Simulation summary

TiTaNbMo5 (space group Immm) was studied in MACE-MPA-0 (machine-learned potential), where its atomic volume equals 16.4 Å³/atom.

Mg3Y3CuSi2 (space group P-62m) was studied in PET-OMAD-S (machine-learned potential), where its atomic volume equals 20.7 Å³/atom.

Ca6MoWO12 (space group R-3) was studied in PET-MAD-S 1.6 (machine-learned potential), where its atomic volume equals 13.8 Å³/atom.

PtPd2Al (space group I4/mcm) was studied in PET-OMAD-S (machine-learned potential), where its atomic volume equals 14.3 Å³/atom.

Pt5PdTe6S6 (space group Cm) was studied in rev-vdW-DF2, where its atomic volume equals 21.9 Å³/atom.

Within HSE, AlSiCN (space group P3m1) is found to have an atomic volume of 10.3 Å³/atom.

Within r²SCAN, Zr3TiO8 (space group Cm) is found to have an atomic volume of 14.2 Å³/atom.

Within GGA-PBEsol, YbCuSb2 (space group P4/nmm) is found to have an atomic volume of 21.7 Å³/atom.

Within r²SCAN, TlNO2 (space group P3121) is found to have an atomic volume of 16.4 Å³/atom.

Within r²SCAN, Cd3Zn2Se3TeS (space group Cm) is found to have an atomic volume of 26.6 Å³/atom.

Y3IrO7 (space group C2221) was studied in GGA-PBEsol (remark: not the ground state), where its atomic volume equals 12.8 Å³/atom.

Within r²SCAN, Zn4Ge4TeSe3 (space group P3m1) is found to have an atomic volume of 20.3 Å³/atom.

MgAg5 (space group Amm2) was studied in r²SCAN, where its atomic volume equals 17.4 Å³/atom.

Within Stillinger-Weber (force field), Hg8Zn4Se6Te3S3 (space group Cm) is found to have an atomic volume of 26.7 Å³/atom.

Within PET-OMat-S+D3(BJ) (machine-learned potential), RbKAuAs (space group Ama2) is found to have an atomic volume of 30.3 Å³/atom.

Sc2Zr3Co2 (space group P-1) was studied in GGA-PBEsol, where its atomic volume equals 18.9 Å³/atom.

ZrNb2Mo (space group P4/mmm) was studied in r2SCAN+SOC, where its atomic volume equals 18.5 Å³/atom.

TiRu3P2 (space group Pmc21) was studied in r2SCAN+D3(BJ)-ATM, where its atomic volume equals 13.3 Å³/atom.

Cs2Tl2Te2Se (space group P-1) was studied in GGA-PBEsol, where its atomic volume equals 42.2 Å³/atom.

zirconium titanate (ZrTiO4) (space group P21) was studied in rigid-ion Morse (force field) (remark: doubtful), where its atomic volume equals 10.7 Å³/atom.

Within PET-MAD-S 1.6 (machine-learned potential), CsRbBr2F12 (space group R-3m) is found to have an atomic volume of 17.4 Å³/atom.

Sn8C4AsPSe2 (space group Imm2) was studied in GGA-PBEsol, where its atomic volume equals 18.2 Å³/atom.

MgCd3S2Se2 (space group R3m) was studied in HSE, where its atomic volume equals 26.5 Å³/atom.

Within MACE-MPA-0 (machine-learned potential), Al4ZrSiO10 (space group Amm2) is found to have an atomic volume of 10.5 Å³/atom.